{"compound": "rhombohedral HgPbO3", "space_group": "R32", "system": "+2% biaxial strain in the (0001) plane, other dimensions held", "method": "GGA-PBEsol", "elastic strain energy [meV atom⁻¹]": 10.67, "⟨σ∥⟩ (tension positive) [GPa]": 5.427}